HSE06 predicts that a Sb-on-Zr substitution (SbZr) in baddeleyite (zirconium dioxide) (charge 0, spin 1/2, about C1 symmetry, nucleus: Zr with 7 O at 2.05 to 2.28 Å, 3.89 Å from the atom with the most spin) (remark: this charge is never the stable one; the isotropic part is numerically unsure by about 3 MHz; the isotropic part lacks core polarization) has a ⁹¹Zr principal hyperfine coupling constant of smallest magnitude of -4.11 MHz, a zirconium-91 principal hyperfine coupling (intermediate in magnitude) of -4.72 MHz and a largest-magnitude principal value of the ⁹¹Zr hyperfine tensor of -8.66 MHz.